{"compound": "scandium indium nitride Sc4In3N7", "space_group": "C2/m", "method": "PBEsol", "calculated band gap [eV]": 0.87}
{"compound": "Co-Al compound CoAl3", "space_group": "P4/mmm", "system": "biaxially strained by +1.6% in the (001) plane", "method": "r2SCAN", "volume [Å³ per atom]": 14.0}